When Co substituting for Al at the RuAl(110)/Si-terminated 3C-SiC(111) coincidence interface (one solute atom per 1.64 nm², matched at 13:20 surface cells, rotated by 16.1°, SiC strained by 0.8% and -1.3%) is calculated with GGA-PBEsol (remark: not checked against measurements; an idealized interface, with no sites tried inside the SiC), the segregation energy from a substitutional site in bulk RuAl (negative if bound) (most stable site) is -0.83 eV.